Within optB88-vdW//r2SCAN+rVV10, the reaction O-H* + SiMe3(NMe2) → O-SiMe3* + HNMe2 (SiMe3(NMe2) = (dimethylamino)trimethylsilane) on aminated monoclinic HfO2(001), with 3.8 bridging NH2 and 3.8 bridging OH per nm² (1.06 nm² cell) (remark: r2SCAN+rVV10 missed its lab check on barriers; an approximate top, which may be no true saddle; the slab has a lower form) is found to have an activation energy E_a referenced to the adsorbed state of 1.83 eV and a transition-state energy relative to the separated reactants of 1.01 eV.